Computed values

| compound | symmetry | case | theory | remark | result | experiment |
|---|---|---|---|---|---|---|
| TaWN₂ | P4/mmm | - | PBEsol | - | density of states within about 0.2 eV of the Fermi level 0.520 states/eV per atom | - |
| HfSSe | P-6m2 | - | LDA | doubtful | density of states within about 0.2 eV of the Fermi level 0.187 states/eV per atom | - |
| Ir₂GaSb | P-6m2 | - | r2SCAN | - | density of states within about 0.2 eV of the Fermi level 0.374 states/eV per atom; mean Fermi velocity 7.792 10⁵ m/s | - |
| In₂NSb | R3m | [11-20] axis strained uniaxially by -1.5% | PBEsol | - | density of states within about 0.2 eV of the Fermi level 0.366 states/eV per atom; energy relative to the unstrained cell 0.500 meV/atom; uniaxial stress, positive in tension -0.576 GPa | - |
| ScVSi2 | Pmc21 | +4.5% uniaxial strain along [001] | WC | - | density of states within about 0.2 eV of the Fermi level 0.428 states/eV per atom | - |
| MoVN₂ | P4/mmm | under 2.5 GPa | PBEsol | - | density of states within about 0.2 eV of the Fermi level 0.744 states/eV per atom | - |
| Ag₂Cu₃InSn₂ | Pm | under 3 GPa | PBE | - | density of states within about 0.2 eV of the Fermi level 0.351 states/eV per atom | - |
| WTaIr₂Co₄ | Amm2 | - | PBE | - | density of states within about 0.2 eV of the Fermi level 0.653 states/eV per atom; spin polarisation near the Fermi level 12.28 %; largest spin moment on one atom 0.679 μB | - |
| Ba₂Sb | I4/mmm | - | AM05 | - | density of states within about 0.2 eV of the Fermi level 0.667 states/eV per atom | - |
| CoCu | R-3m | [11-20] axis strained uniaxially by +1.5% | LDA | - | density of states within about 0.2 eV of the Fermi level 1.072 states/eV per atom; mean Fermi velocity 3.232 10⁵ m/s; spin polarisation near the Fermi level -65.94 %; largest spin moment on one atom 1.552 μB | - |
| Cu₆RuPdN₂ | P4/mmm | - | r2SCAN | - | density of states within about 0.2 eV of the Fermi level 0.389 states/eV per atom; spin polarisation near the Fermi level -72.17 %; largest spin moment on one atom 1.734 μB | - |
| VTiCN | R3m | [0001] axis strained uniaxially by +2.4% | WC | - | density of states within about 0.2 eV of the Fermi level 0.425 states/eV per atom; mean Fermi velocity 4.123 10⁵ m/s | - |
| Fe3PtNi3 | R3m | +2.4% biaxial strain in the (0001) plane | LDA | - | density of states within about 0.2 eV of the Fermi level 1.086 states/eV per atom; spin polarisation near the Fermi level -67.36 %; largest spin moment on one atom 2.775 μB | - |
| RuPtNi₂Si₄ | Pm | - | r2SCAN | - | density of states within about 0.2 eV of the Fermi level 0.342 states/eV per atom | - |
| TiNb₂N₃ | P-3m1 | - | PW91 | - | density of states within about 0.2 eV of the Fermi level 0.448 states/eV per atom | - |
| Sn₄C₃Ge | P3m1 | - | rev-vdW-DF2 | - | density of states within about 0.2 eV of the Fermi level 0.239 states/eV per atom | - |
| TiTaCSi | R3m | - | LAK | - | density of states within about 0.2 eV of the Fermi level 0.537 states/eV per atom; mean Fermi velocity 4.828 10⁵ m/s | - |
| BaHg | Pm-3m | +1% biaxial strain in the (001) plane | PBE | - | density of states within about 0.2 eV of the Fermi level 0.732 states/eV per atom; mean Fermi velocity 6.316 10⁵ m/s; energy relative to the unstrained cell 0.946 meV/atom; mean in-plane stress, positive in tension 0.465 GPa | - |
| WNbS₄ | P-6m2 | - | PBE | - | density of states within about 0.2 eV of the Fermi level 0.414 states/eV per atom | - |
| LaAlGa₂S₆ | P4/mmm | - | PBE | - | density of states within about 0.2 eV of the Fermi level 0.638 states/eV per atom | - |
| LiPt₄Au₂Cd | Pmmm | - | WC | - | density of states within about 0.2 eV of the Fermi level 0.496 states/eV per atom | - |
| L12 MnNi₃ | Pm-3m | - | PBE | - | density of states within about 0.2 eV of the Fermi level 1.008 states/eV per atom; spin polarisation near the Fermi level 0.69 %; largest spin moment on one atom 3.241 μB | ordered moment 3.2 μB (for Mn, ordered alloy) |
| Ge₂Ga₂Te₅ | R3m | under biaxial strain of +1.5% in the (0001) plane, other dimensions fixed | LDA | doubtful | density of states within about 0.2 eV of the Fermi level 0.274 states/eV per atom | - |
| ZrMo₂S₆ | - | sheet, lattice fixed to that of ZrSn₂S₆ | vdW-DF-cx | - | density of states within about 0.2 eV of the Fermi level 0.595 states/eV per atom | - |